We ran PBEsol on HSE06 geometries on bismuth replacing indium (Bi(In)) in c-indium oxide (charge +1, spin 1/2, on the In site with 6 O at a mean 2.19 Å, about C2 symmetry, nucleus: In with 6 O at 2.12 to 2.26 Å, 3.42 Å from the atom with the most spin, mean of 2 alike) and found that its spin density integrated over the atom's Voronoi cell is 0.001 electrons.